amorphous form of InGaZnO<sub>4</sub>, In atom (bonded to 6 O at 2.09 to 2.23 Å), defect-free, melt-quenched sample 6 | HSE06 on r2SCAN geometries (remark: such values missed their lab check, which had only other elements; a learned potential made the glass) | ¹¹⁵In nuclear quadrupole coupling constant (C_Q) 146 MHz